Crystal; Space group; System; Method; Remark; Ionization energy [eV]; experiment
SnO2(100) surface; I4/m, #87; 10.8 Å slab; PBE+D3; -; 7.55; SnO2 (P42/mnm): ionisation energy 8.6 eV
NbN(110) surface; I4_1md, #109; 6.2 Å slab; PBE; -; 2.96; -
W2MoTeS3Se2; -; sheet; r2SCAN; doubtful; 5.21; -
TlBiCl4; Cmmm; (010) surface, 20.2 Å film; PBEsol; -; 6.51; -
Pb5S4Se; R-3m; (11-20) surface, 4.2 Å film; PBE; -; 4.67; -
wurtzite AlN(10-10) surface; P6_3mc, #186; 16.2 Å slab; HSE06+D3(BJ)-ATM; -; 6.37; AlN (P63mc): ionisation energy 9.5 eV (air-exposed epitaxial film, unchanged after sputter and anneal, synchrotron ARUPS)
SnGe4Si; P3m1; (11-20) surface, 8.3 Å film, hydrogen-capped; LDA; -; 4.52; -
HfTiO4; C2/m; (100) surface, 15.0 Å film; PBEsol; -; 6.04; -
ordered Sc0.5Al0.5N(110) surface; P4/mmm, #123; 6.4 Å slab; SCAN; -; 3.74; -
2H-Ge(11-20) surface; -; H-terminated 6.0 Å slab; r2SCAN; -; 5.08; -
rutile-type SiO2(100) surface; -; 6.4 Å slab; PBEsol; -; 8.73; SiO2 (amorphous): ionisation energy 9.4 eV
ordered Cd0.4Zn0.6S0.6Se0.4(11-20) surface; R3m, #160; 6.0 Å slab; revTPSS; -; 5.98; -